{"formula": "gas-phase reaction In(allyl)Me2 → InMe2 + allyl", "xc": "PBE0-D3(BJ)", "remark": "not checked against measurements", "BDE_298 [kJ/mol]": 192.2, "reaction entropy ΔSr (298 K, 1 bar) [J/(mol K)]": 158}
{"formula": "gas-phase reaction SnHCl3 → SnHCl2 + Cl", "xc": "CCSD(T)//PBE0-D3(BJ)", "BDE_298 [kJ/mol]": 363.0}